TPSS run on Ge₂IrPd (space group Pmc2₁, #26) finished: density of states within about 0.2 eV of the Fermi level = 0.188 states/eV per atom
PBE run on GeN₄Si₂ (space group Cc, #9), -3% equibiaxial strain in (001), other strain components zero finished: energy relative to the unstrained cell = 35.27 meV/atom, mean in-plane stress, positive in tension = -19.00 GPa
PET-MAD-S 1.6 (machine-learned potential) run on δ′-NNb finished: elastic constant C44 = 172.2 GPa
GFN1-xTB (tight binding) run on rutile TiO2 (space group P42/mnm), +0.75% biaxial strain in the (001) plane finished: electron effective mass = 1.17 electron masses; vs observed: unstrained TiO2 (anatase, I41/amd): electron mass 1 m_e (smallest effective mass, slightly oxygen-deficient)